DFT results

| compound | symmetry | method | remark | result |
|---|---|---|---|---|
| cubic ZnAl2O4 (100)/cubic CoO (100) heterojunction | - | r2SCAN+rVV10 with HSE06 band edges | - | band offset VBM(ZnAl2O4) − VBM(CoO) -3.43 eV; band offset CBM(ZnAl2O4) − CBM(CoO) -1.00 eV |
| trigonal CaZn2As2 (0001)/trigonal ZrSe2 (0001) heterojunction | - | r2SCAN+rVV10 with HSE06 band edges | - | band offset VBM(CaZn2As2) − VBM(ZrSe2) 0.742 eV; band offset CBM(CaZn2As2) − CBM(ZrSe2) 1.11 eV |
| amorphous Al2O3/Au3Lu interface | - | r2SCAN | a learned potential made the glass; this method failed a lab check: effective work function on HfO₂ | effective metal work function 4.19 eV |
| SiC (110) [F-43m]/cubic ScNiSb (110) interface | - | r2SCAN+rVV10 | - | work of separation (WoS) 2.70 J/m²; smallest cross-interface atomic separation 2.04 angstrom; interface dipole potential 1.18 eV |
| face-centered cubic Pt (111)/rhombohedral AlF3 (0001) interface | - | r2SCAN+rVV10 | this method failed a lab check: work of separation | work of separation (WoS) 0.470 J/m² |
| face-centered cubic Al (111)/D0a Cu3Al (100) interface | - | r2SCAN+rVV10 | - | work of separation (WoS) 2.57 J/m²; smallest cross-interface atomic separation 2.39 angstrom; Φ(Al) − Φ(Cu3Al) -0.761 eV |
| film of 3C-Ag (100) on cubic Y3Al5O12 (100), lattice match 3 | - | r2SCAN+rVV10 with HSE06 band edges | this method failed a lab check: a barrier's change between two metals on one substrate | n-type Schottky barrier 2.45 eV; p-type Schottky barrier 3.79 eV |
| P63/mmc Mg(10-10) on P21212 Pd7Se4(110) | - | r2SCAN+rVV10 | - | smallest cross-interface atomic separation 2.46 angstrom |
| B1 MgO (100)/tetragonal Ba3In2O6 (001) heterojunction | - | r2SCAN+rVV10 with HSE06 band edges | - | band offset VBM(MgO) − VBM(Ba3In2O6) 0.102 eV; band offset CBM(MgO) − CBM(Ba3In2O6) 4.68 eV |
| Ti5Ge3 deposited on Ge (111) | - | r2SCAN with HSE06 band edges | - | n-type Schottky barrier 0.599 eV; p-type Schottky barrier 0.0536 eV |
| film of tetragonal HfH2 (112) on SiO2 (001) [P41212] | - | r2SCAN+rVV10 with HSE06 band edges | this method failed a lab check: a barrier's change between two metals on one substrate | n-type Schottky barrier 2.63 eV; p-type Schottky barrier 4.93 eV |
| junction between GaAs0.625P0.375 and GaAs, strained to GaAs (110) | - | HSE06 with spin–orbit coupling | - | band offset CBM(GaAs) − CBM(GaAs0.625P0.375) -0.123 eV; band offset VBM(GaAs0.625P0.375) − VBM(GaAs) -0.121 eV; theoretical Eg(GaAs0.625P0.375) 1.55 eV; theoretical Eg(GaAs) 1.30 eV |
| zircon-type YVO4 (100)/tetragonal NbO2 (100) heterojunction | - | r2SCAN+rVV10 with HSE06 band edges | - | band offset VBM(YVO4) − VBM(NbO2) -3.08 eV; band offset CBM(YVO4) − CBM(NbO2) -0.143 eV |
| Fm-3m CsF(110) on P-3m1 ZrSe2(0001) | - | r2SCAN+rVV10 | - | work of separation (WoS) 0.200 J/m²; smallest cross-interface atomic separation 3.40 angstrom; interface dipole potential -0.425 eV |
| Fm-3m Au(100) on P4/nmm PrOCl(001) | - | r2SCAN+rVV10 | this method failed a lab check: work of separation | work of separation (WoS) 0.446 J/m² |
| triclinic In4Sn3O12 (001)/monoclinic Y2SiO5 (11-1) interface | - | r2SCAN+rVV10 | - | work of separation (WoS) 1.78 J/m²; smallest cross-interface atomic separation 2.02 angstrom; interface dipole potential 1.20 eV |
| P21/c SrNb2O6(010) on Pnma Sb2S3(100) | - | r2SCAN+rVV10 with HSE06 band edges | - | band offset VBM(SrNb2O6) − VBM(Sb2S3) -2.17 eV; band offset CBM(SrNb2O6) − CBM(Sb2S3) 0.558 eV |
| hexagonal CdSe (10-10)/monoclinic BiSe2 (10-1) interface | - | r2SCAN+rVV10 | - | smallest cross-interface atomic separation 2.65 angstrom |
| orthorhombic Sc2S3 (001)/bixbyite Dy2O3 (110) interface | - | r2SCAN+rVV10 | - | work of separation (WoS) 1.28 J/m²; smallest cross-interface atomic separation 1.98 angstrom; interface dipole potential 1.77 eV |
| face-centered cubic Au (110)/tetragonal BaTiO3 (110) interface, lattice match 2 | - | r2SCAN+rVV10 | this method failed a lab check: work of separation | work of separation (WoS) 0.880 J/m² |
| amorphous ZrO2/OsSn interface | - | r2SCAN | a learned potential made the glass | metal work function after separation from the dielectric 4.42 eV; unrelaxed work of separation 0.353 J/m² |
| alpha-zinc molybdate | - | r2SCAN | - | K0 73 GPa |
| film of CsCl-type ErMg (110) on cubic CeO2 (110) | - | r2SCAN+rVV10 with HSE06 band edges | this method failed a lab check: a barrier's change between two metals on one substrate; 4f levels left out | n-type Schottky barrier 0.727 eV; p-type Schottky barrier 2.75 eV |
| cubic AgCl (100)/cubic Ge (110) interface, lattice match 2 | - | r2SCAN+rVV10 | - | work of separation (WoS) 0.779 J/m²; smallest cross-interface atomic separation 2.35 angstrom; interface dipole potential 0.269 eV |
| tetragonal Sn (101)/cubic YIr2 (110) interface | - | r2SCAN+rVV10 | - | work of separation (WoS) 3.32 J/m²; smallest cross-interface atomic separation 2.64 angstrom; Φ(Sn) − Φ(YIr2) -0.483 eV |
| amorphous Al0.7Sn0.3O1.2N0.3/GaN gate stack | - | dielectric-dependent PBE0 | a learned potential made the glass | theoretical insulator bandgap Eg 3.92 eV |
| film of tetragonal W2B (001) on hexagonal MoSe2 (0001) | - | r2SCAN+rVV10 with HSE06 band edges | this method failed a lab check: a barrier's change between two metals on one substrate | n-type Schottky barrier 0.574 eV; p-type Schottky barrier 0.827 eV |
| monoclinic Ba3As14 (010)/tetragonal SnO2 (110) heterojunction | - | r2SCAN+rVV10 with HSE06 band edges | - | band offset VBM(Ba3As14) − VBM(SnO2) 2.33 eV; band offset CBM(Ba3As14) − CBM(SnO2) 1.23 eV |
| amorphous SiO2/Hf3Ca interface | - | r2SCAN with HSE06 band edges | a learned potential made the glass; doubtful | p-type Schottky barrier 6.21 eV |
| Ti5Si3 deposited on InGaP2 (001) | - | r2SCAN | - | specific interfacial energy 0.253 J/m² |
| scandium oxide | R-3c, no. 167 | a fit to the RPA's screening (on r2SCAN's bands) | - | inverse range of the dielectric screening 1.46 Å⁻¹ |
| P63/mmc Ru(0001) on I4/mmm Ba2HfS4(001) | - | r2SCAN+rVV10 | - | smallest cross-interface atomic separation 2.34 angstrom; interface dipole potential 2.77 eV |